Calculated properties

At the r2SCAN+U level, Sr₂CoIrO₆ (C2/m) shows a density of 6.93 g/cm3, a formation energy with respect to competing phases of 35 meV/atom and a density of states at the Fermi level of 0.36 per eV per atom.
At the r2SCAN+rVV10 level, LaCoGeH₂ (P6̄m2) shows a V/N of 13.3 Å^3/atom.
According to r²SCAN, VF3 (R-3c) has an E_f of -3.28 eV per atom. In experiments on it, the formation enthalpy is -1297 kJ/mol (298.15 K).
According to r²SCAN, KTlAl₂O₄ (R3̄m) has an E_f of -2.53 eV per atom.
According to the Bethe-Salpeter equation (on r2SCAN's bands), Li4Ba3Ti2N6 (C2/m) has a BSE-calculated electron–hole binding energy of the lowest-lying spin-singlet exciton of 0.195 eV, an energy offset ΔE of the lowest optically bright exciton from the lowest singlet state of 52 meV, an energy difference ΔE between the first non-dark singlet state and the lowest singlet state of 52 meV and a singlet–triplet exchange splitting of the lowest exciton of 9.6 meV.
At the r²SCAN level, Ta₃WO₆ (P1̄) shows a V/N of 13.1 Å^3/atom.
According to r2SCAN+rVV10, AgAuI2 (P3221) has a magnetic moment of 0.00 Bohr magnetons per atom.
At the r²SCAN level, NaAg₄As₂ (R3̄m) shows an E_f of -0.09 eV per atom.
According to HSE06, NiMnS2 (P63mc) has a V/N of 16.0 Å^3/atom.
According to r²SCAN, MgPd3H (Pm-3m) has a density of 9.01 g/cm3, a formation energy with respect to competing phases of -24 meV/atom, a cohesive energy per atom of 3.72 eV per atom and a density of states at the Fermi level of 0.65 per eV per atom.
According to HSE06, Lu₂CdTiO₆ (R3) has a theoretical smallest valence-to-conduction band separation at the same k-point of 4.96 eV.
At the r2SCAN+D4 level, POF₃ (R3̄m) shows a magnetic moment of 0.00 Bohr magnetons per atom.
According to r2SCAN+U, CrV₂O₇ (C2) has a net magnetization of 0.18 T and an energetic preference for ferromagnetism over the lowest-lying alternative ordering of 6 meV per magnetic atom.
At the HSE06 level, AgYTe₂ (P4̄2₁m) shows a theoretical smallest valence-to-conduction band separation at the same k-point of 1.49 eV.
According to PBE, cubic K₂PtBr₆ has a density of 4.23 g/cm3, a formation energy with respect to competing phases of -70 meV/atom and a cohesive energy per atom of 2.73 eV per atom. As measured, it has a density of 4.66 g/cm³.
At the r²SCAN level, WMn2B2 (Pmc21) shows a maximum magnetic moment on an individual atom of 2.43 μ_B, a net magnetization of 1.03 T, an abs(P(EF)) of 18 % and an energetic preference for ferromagnetism over the lowest-lying alternative ordering of 13 meV per magnetic atom.